DFT results

When the (11-20) facet of 2H-Au (5.7 Å thick film) is calculated with PET-OMat-S (machine-learned potential), the E<sub>surf</sub> is 0.8 J m⁻². Experiment gives Au (Fm-3m) a mean surface energy of 1.35 J/m² (solid-vapor interface).